Calculated properties

AuAg2In [I4/mmm]
functional: HSE06
DOS within ~0.2 eV of E$_F$: 0.252 states/eV per atom
average Fermi velocity: 12.80 10⁵ m/s

AgSn2 [I4/mcm]
functional: PBEsol
DOS within ~0.2 eV of E$_F$: 0.390 states/eV per atom

SnGe8C [R3m]
functional: HISS
DOS within ~0.2 eV of E$_F$: 0.050 states/eV per atom

orthorhombic Y$_2$Pt$_2$Zn [Immm]
functional: HSE03
DOS within ~0.2 eV of E$_F$: 0.557 states/eV per atom

Ir3InAl2 [P4/mmm], on the lattice of Ni3InAl2
functional: PBEsol
DOS within ~0.2 eV of E$_F$: 0.236 states/eV per atom
unscreened plasma energy averaged over polarisation directions: 4.765 eV
Drude ħω_p (ab-plane component): 4.977 eV
ħω_p,c: 4.311 eV
orientation-averaged ρλ product: 19.25 10⁻¹⁶ Ω m²
ρλ perpendicular to the c-axis: 17.81 10⁻¹⁶ Ω m²

full-Heusler Co$_2$MnGa
functional: r2SCAN
DOS within ~0.2 eV of E$_F$: 0.670 states/eV per atom
average Fermi velocity: 2.279 10⁵ m/s
spin polarization around the Fermi energy: 15.96 %
largest local spin magnetic moment μ$_{spin}$: 3.003 μ_B
observed: ordered moment = 3 μB (L21, for Mn)

tetragonal Mg$_4$ScAg [P4/mmm]
functional: PBEsol
DOS within ~0.2 eV of E$_F$: 0.704 states/eV per atom
Voigt–Reuss–Hill shear modulus: 27.03 GPa
E$_{VRH}$: 68.47 GPa
elastic constant C$_{11}$: 73.16 GPa
elastic constant C$_{12}$: 38.93 GPa
elastic constant C$_{13}$: 40.67 GPa

hexagonal Mg$_3$Pt$_2$ZnGa$_3$ [P$\bar{6}$2m]
functional: HSE06
DOS within ~0.2 eV of E$_F$: 0.236 states/eV per atom